First-principles data

[r2SCAN on HSE06 geometries] zinc blende boron nitride, Zn atom occupying a B lattice site, charge 0, spin 1/2, about C3v symmetry, nucleus: Zn with 4 N at 1.80 to 1.86 Å, part of the defect, 1.86 Å from the atom with the most spin (remark: the isotropic part lacks core polarization): isotropic hyperfine coupling constant of ⁶⁷Zn = -30.2 MHz, b(⁶⁷Zn) (hyperfine convention A∥ = a + 2b) = 15.6 MHz
[PBEsol on HSE06 geometries] wurtzite zinc oxide, Os_Zn center, charge +3, spin 1/2, about Cs symmetry, nucleus: Zn with 4 O at 1.95 to 2.08 Å, 3.43 Å from the atom with the most spin (remark: the isotropic part lacks core polarization): isotropic hyperfine coupling constant of ⁶⁷Zn = 11.6 MHz, b(⁶⁷Zn) (hyperfine convention A∥ = a + 2b) = 1.16 MHz
[PBEsol on HSE06 geometries] wurtzite aluminum nitride (P63mc), Ge_Al-Zn_Al, charge -1, spin 1/2, about C1 symmetry, nucleus: Zn with 4 N at 2.01 to 2.06 Å, part of the defect, 3.24 Å from the atom with the most spin (remark: this charge is never the stable one; the isotropic part lacks core polarization): isotropic hyperfine coupling constant of ⁶⁷Zn = 1.89 MHz, b(⁶⁷Zn) (hyperfine convention A∥ = a + 2b) = 0.06 MHz
[DD-PBE0 on HSE06 geometries] beta-Ga2O3 (C2/m), Hf on Ga's site next to Zn on Ga's site, charge +1, spin 1/2, on the Ga site with 4 O at a mean 1.84 Å and the Ga site with 6 O at a mean 2.00 Å, about C1 symmetry, nucleus: Zn with 4 O at 1.90 to 1.98 Å, part of the defect, 1.98 Å from the atom with the most spin (remark: the isotropic part lacks core polarization): isotropic hyperfine coupling constant of ⁶⁷Zn = -10.5 MHz, b(⁶⁷Zn) (hyperfine convention A∥ = a + 2b) = -1.12 MHz
[DFT-HSE06] sapphire (aluminum oxide), C_O-Zn_Al, charge -1, spin 1, about C1 symmetry, nucleus: Zn with 4 O at 1.95 to 2.16 Å and 1 C at 2.14 Å, part of the defect, 2.14 Å from the atom with the most spin (remark: the isotropic part lacks core polarization): isotropic hyperfine coupling constant of ⁶⁷Zn = 29.9 MHz, b(⁶⁷Zn) (hyperfine convention A∥ = a + 2b) = 5.02 MHz
[DFT-HSE06] IGZO (InGaZnO4) (P2/m), Zn_Ga-V_O, Ga and Zn ordered in rows, charge 0, spin 1/2, on the O site with 2 Ga and 2 Zn at a mean 1.99 Å, about Cs symmetry, nucleus: Zn with 4 O at 1.97 to 2.21 Å, with the most spin, mean of 2 alike (remark: this charge is never the stable one; the isotropic part lacks core polarization): isotropic hyperfine coupling constant of ⁶⁷Zn = 179 MHz, b(⁶⁷Zn) (hyperfine convention A∥ = a + 2b) = 6.60 MHz